DFT results

LDA run on Sr2Zr3O8 in C2/m, (110) surface, 11.2 Å film (remark: doubtful: it includes the strain energy of another functional's geometry) finished: E_surf = 1.23 J m-2
r²SCAN run on tetragonal Cu2IrMg in P4/mmm, no. 123, neutral O interstitial (O_i), 32-atom supercell, referenced to the pure elements finished: E_form = -0.72 eV
GGA-PBEsol run on Sr3Al2Si2 in Immm finished: formation energy per atom = -0.42 eV/atom
r²SCAN run on trigonal In3La9N2 in P-3m1, no. 164, O substituting for N (ON), substituted fraction x = 1/4 finished: a = 7.265 angstrom, unit cell dimension c = 8.909 angstrom, mean dopant-site bond length (CN = 6) = 2.556 angstrom, change in cell volume per atom = -0.488 %
GGA-PBEsol run on monoclinic CoInNiSb in P21, no. 4 finished: density of states within about 0.2 eV of the Fermi energy = 0.603 states/eV per atom, polycrystalline shear modulus in the Voigt-Reuss-Hill approximation = 18.35 GPa, isotropic Young's modulus in the Voigt–Reuss–Hill (VRH) scheme = 52.64 GPa, isotropic Poisson ratio (VRH) = 0.434, vL (polycrystal) = 4.080 km/s, polycrystalline transverse sound velocity = 1.389 km/s
LDA run on monoclinic At2Br in C2, no. 5, two-dimensional structure, layer count 1 finished: VBM depth below vacuum = 5.91 eV
mBEEF run on orthorhombic BaGa2InZn in Imm2, no. 44, (100) surface plane, d_slab = 11.3 Å finished: calculated bandgap energy = 0.00 eV
HSE run on monoclinic Al3Ga3P5Sb in Cm, no. 8, Mg substituting for Al (MgAl) (site 1 of 3), substituted fraction x = 1/9 finished: substitutional energy = 0.87 eV